DFT results

Zr₂Co [#12] by DFT (r2SCAN) → closest Zr–Co contact distance 2.50 Å
La₂Ir₄Sn₃Ge [#115] by DFT (r2SCAN) → formation energy -0.7 eV/atom
CdPuF₅ [#15] by r2SCAN+U → average volume per atom 18 Å^3/atom
Sr₂Ga₂Al [#12] by DFT (r2SCAN) → ωp 2.66 eV, vF,rms 4.02 ×10⁵ m/s, ρ·λ 29.4 ×10⁻¹⁶ Ω m², plasma frequency along the direction where it is lowest 1.68 eV, largest principal value of ωp 3.48 eV, ρλ product along the best axis 18.1 ×10⁻¹⁶ Ω m²
Ba2RhNbO6 [P63/mmc] by DFT (r2SCAN) → hole effective mass in the ab plane 3.0 mₑ, c-axis hole effective mass 18 mₑ
Sc₃AlC₃ [#62] by DFT (r2SCAN) → number of electrons in occupied 3d states per Sc atom 1.7, number of electrons in occupied 3p states per Al atom 1.7, number of electrons in occupied 2p states per C atom 3.6, centroid of the occupied C 2p PDOS (E_VBM = 0) -2.20 eV
Fr₂KLaI₆ [#225] by r2SCAN+rVV10 → E above hull 53 meV atom⁻¹, mass density 4.40 g/cc, formation enthalpy with spin-orbit coupling -1.695 eV/atom
Li₂BaSnTe₄ [#121] by r2SCAN+rVV10 → energy spacing of the two uppermost valence bands 0.49 eV
LaSe₃ [#63] by r2SCAN+rVV10 → average volume per atom 25 Å^3/atom
CaYTeSe [#160] by r2SCAN+rVV10 → main component Vzz of the EFG tensor at Ca -0.02 ×10²¹ V/m², main component Vzz of the EFG tensor at Y -0.35 ×10²¹ V/m², EFG asymmetry parameter η at the Y site 0.00, main component Vzz of the EFG tensor at Te 4.44 ×10²¹ V/m², EFG asymmetry parameter η at the Te site 0.00, main component Vzz of the EFG tensor at Se -1.73 ×10²¹ V/m²
YFeCuGe₂ [#119] by DFT (r2SCAN) → mean net atomic charge of Y from Bader analysis 1.71 e, mean net atomic charge of Fe from Bader analysis 0.09 e, mean net atomic charge of Cu from Bader analysis -0.22 e, mean net atomic charge of Ge from Bader analysis -0.79 e
Hg₃SeS₂ [#36] by hybrid DFT (HSE06) → calculated Eg 0.3 eV
Sc₄MgRh₂Ga [#166] by DFT (r2SCAN) → average volume per atom 18 Å^3/atom
MgNiAl₄O₈ [#160] by r2SCAN+U → elastic stiffness C11 384 GPa, elastic stiffness C12 128 GPa, elastic stiffness C13 114 GPa, elastic stiffness C33 392 GPa, elastic stiffness C44 91.3 GPa, elastic stiffness C14 34.9 GPa
Fe6Ge2C [P4/mmm] by DFT (r2SCAN) → ε″ (interband, 0.5 eV) 42, ε″ (interband, 0.75 eV) 37, ε″ (interband, 1 eV) 33, ε″ (interband, 1.25 eV) 29, ε″ (interband, 1.5 eV) 30, ε″ (interband, 2 eV) 21
C₁₆H₃₆Ag₂N₄O₅ [#5] by r2SCAN+rVV10 → calculated direct gap Eg^dir 4.37 eV
Y2RhCu [Amm2] by DFT (r2SCAN) → reflectance (λ = 450 nm) 51 %, reflectance (λ = 550 nm) 52 %, reflectance (λ = 633 nm) 54 %, reflectance (λ = 650 nm) 54 %
Ca₂CuIn₃ [#25] by DFT (r2SCAN) → CIE 1976 lightness 80, CIELAB a* (+ red, − green) 3, CIELAB b* 6, CIELAB chroma C* 7
Cs₃Np₂OCl₁₀ [#12] by r2SCAN+U → magnetization M 0.3 μB/atom
CrPu(BO₃)₂ [#148] by r2SCAN+U shifted to the HSE06 gap → direct absorption onset at α = 1 μm⁻¹ 3.18 eV, calculated excess of the optical onset over the energy gap 0.03 eV, direct absorption onset at α = 10 μm⁻¹ 4.77 eV, 589 nm absorption coefficient due to k-conserving transitions 0.00 per μm, ideal solar cell efficiency for a 0.5 μm thick absorber with direct absorption only 2.2 %
ScRh₆P₄ [#174] by DFT (r2SCAN) → reflectance (λ = 450 nm) 48 %, reflectance (λ = 550 nm) 50 %, reflectance (λ = 633 nm) 48 %, reflectance (λ = 650 nm) 49 %
Pr₂SmN₃ [#164] by DFT (r2SCAN) → electron effective mass 0.12 mₑ
Ag2MnFe2(PO4)3 [C2/c] by r2SCAN+U → elastic stiffness C11 202 GPa, elastic stiffness C12 78.9 GPa, elastic stiffness C13 107 GPa, elastic stiffness C22 187 GPa, elastic stiffness C23 97.9 GPa, elastic stiffness C33 225 GPa
K4Sc3UTe8 [R-3m] by r2SCAN+rVV10 → E above hull 13 meV atom⁻¹, crystal binding energy relative to isolated atoms 4.06 eV/atom, mass density 4.84 g/cc, formation enthalpy with spin-orbit coupling -1.399 eV/atom